Pb4S2SeTe [R-3m] | AM05 (remark: doubtful: it includes the strain energy of another functional's geometry) | formation energy -0.53 eV per atom
(110)-oriented MgZr4Cu surface [P4/mmm, No. 123], film thickness 8.8 Å | r2SCAN+D3(BJ)+SOC | surface energy γ 1.93 J/m²
Li2PdBr6 [P-31m, No. 162], neutral hydrogen interstitial, periodic cell with 27 atoms | HSE06+D3(BJ) | calculated occupied-unoccupied gap 0.000 eV
Ca6RhPt [P-31c, No. 163] | DFT-HSE06 | near-Fermi-level density of states (DOS, window half-width ≈ 0.4 eV) 0.461 states/eV per atom
LiBi [P4/mmm], (110) surface, 11.8 Å film | vdW-DF-C09 | calculated band gap E_g 0.00 eV [lab value: bulk LiBi (α, L1_0, P4/mmm): band gap = 0 eV (a metal, no gap)]
Ca3Pd4Al4 [I-42m], neutral Al vacancy, 33-atom cell | DFT-r2SCAN | mean outward relaxation of the nearest neighbours around the defect -0.304 Å | largest host-atom relaxation distance 0.694 Å
(10-11)-oriented SrOs2O6 surface [P-31m, No. 162], film thickness 3.4 Å | vdW-DF3-opt2 | ionization potential 4.57 eV
ordered RuCl2.5Br0.5 [Amm2, No. 38] | HSE06+D3(BJ) | near-Fermi-level density of states (DOS, window half-width ≈ 0.4 eV) 0.474 states/eV per atom